First-principles data

[DFT (r2SCAN)] BaAsF (Cmcm), +1% biaxial strain in the (001) plane: longest F bond length in the first coordination shell = 2.681 angstrom, out-of-plane strain ε⊥ for the (001) orientation = -0.356 %